Simulation summary

crystal & space group & case & theory & electronic DOS in a window of about ±0.4 eV centered on the Fermi energy [states/eV per atom] \\
\hline
Ca2PtAu & Amm2, No. 38 & Ni at the Pt position (Ni_Pt), 1 in 6 & HSE & 0.328 \\